- Al (aluminum) [Fm3̄m], N_i-S_Al defect pair (S off-center), supercell: 108 sites, separation: 3.40 Å, shared host neighbors: none, Al neighbors: 4 for N, 3 for S: r²SCAN off-center displacement of S 0.69 Å